DFT results

ZrICl4 [C2/c] by optB86b-vdW → theoretical energy band gap 0.00 eV
AsCaGa₂H₂ [P1] by G0W0 from r2SCAN (with r2SCAN's spin-orbit coupling added) → theoretical minimum direct band gap (G0W0+SOC) 1.66 eV, theoretical direct QP gap minus fundamental QP gap (G_0W_0, SOC included) 0.00 eV
Br₆Ra₂Sr [P-6] by r2SCAN+rVV10 → lowest optical phonon frequency -31 1/cm, phonon ω_max 166 1/cm
O-AlNbTi₂ by DFT (r2SCAN) → average volume per atom 16.8 Å³/atom
Cd₃Li₂ [P4/mbm] by DFT (r2SCAN) → E_f -0.17 eV atom⁻¹
Sr2TaCu3P4 [P42/mcm] by DFT (r2SCAN) → E_f -0.80 eV atom⁻¹
Cs3InP2 [C2/m] by r2SCAN+rVV10 → magnetic moment 0.00 μB per atom
Al₈Ca₃Li [P-4m2] by DFT (r2SCAN) → E_f -0.28 eV atom⁻¹
CaN₂Ta [P6₃/mmc] by DFT (r2SCAN) → calculated density 8.61 g/cm^3, energy relative to competing phases 41 meV per atom, E_coh per atom 6.31 eV atom⁻¹, total DOS at the Fermi energy 0.33 per eV per atom
Hg₂O₈Te₂W [P-1] by hybrid DFT (HSE06) → theoretical energy band gap 3.98 eV
AuKNa₂O₂ [Pnnm] by DFT (r2SCAN) → calculated density 4.86 g/cm^3, energy relative to competing phases -22 meV per atom, E_coh per atom 3.23 eV atom⁻¹
Fe₈MgZr₃ [P-4m2] by DFT (r2SCAN) → calculated density 7.07 g/cm^3, energy relative to competing phases 24 meV per atom, E_coh per atom 4.81 eV atom⁻¹, total DOS at the Fermi energy 0.42 per eV per atom
scheelite LaNbO₄ by DFT (r2SCAN) → electronic part of the relative permittivity (εel) 4.33, lowest optical phonon frequency ω_opt(Γ) 88 1/cm, highest zone-centre vibrational frequency including the LO shift 822 1/cm
AuCu₄KS₂ [P4/mmm] by DFT (r2SCAN) → magnetic moment 0.00 μB per atom
BI₃ [P6₃/mmc] by hybrid DFT (HSE06) → theoretical direct gap Eg^dir 3.42 eV
MnGeTe2 [I41/amd] by r2SCAN+rVV10 → calculated density 6.30 g/cm^3, energy relative to competing phases 50 meV per atom, E_coh per atom 3.40 eV atom⁻¹